DFT results

PBEsol predicts that AuNiSn (P-62m) has a ΔEf of 0.0 eV atom⁻¹. PET-OMat-S (machine-learned potential) gives La5BiSe4 (I4/m) a ΔEf of -1.8 eV atom⁻¹. HSE06 predicts that VTaS4 (P-1) (remark: doubtful: it includes the strain energy of another functional's geometry) has a ΔEf of -0.9 eV atom⁻¹. rSCAN gives TaNi4Al3 (P4/mmm) (remark: doubtful: it includes the strain energy of another functional's geometry) a ΔEf of -0.6 eV atom⁻¹. PBEsol predicts that Pt3Rh2CuAl6 (Cmmm) has a ΔEf of -0.9 eV atom⁻¹. mBEEF predicts that C6Br3F3 (C2/c) (remark: doubtful: it includes the strain energy of another functional's geometry) has a ΔEf of -0.5 eV atom⁻¹. MACE-MPA-0 (machine-learned potential) predicts that Nb8Pd (Fmmm) has a ΔEf of -0.1 eV atom⁻¹. LDA predicts that Sr2MgCd3 (Cm) has a ΔEf of -0.3 eV atom⁻¹.